Computed values

CaZrS₃ (Pnma, #62), As_S (next to 2 Zr), site fraction 1/24
functional: DFT (PBEsol)
remark: doubtful: the moment doesn't fit the electron count, so bands are partly filled on this k-mesh
net spin magnetic moment per cell: 0.778 μB
largest local magnetic moment (spin contribution): 0.202 μB

AlTlS₂ (P6₃/mmc, #194), Mn_Al, site fraction 1/8
functional: B3LYP
net spin magnetic moment per cell: 4 μB
largest local magnetic moment (spin contribution): 3.954 μB

YSi₂TaO₈ (I-4m2, #119), neutral Ta_Si (site 2 of 2), 36-atom supercell
functional: DFT (PBEsol)
net spin magnetic moment per cell: 1 μB
largest local magnetic moment (spin contribution): 0.124 μB

SnGeSi (P3m1, #156), P_Si (site 2 of 4), site fraction 1/12
functional: DFT (PBEsol)
remark: doubtful
net spin magnetic moment per cell: 0.333 μB
largest local magnetic moment (spin contribution): 0.012 μB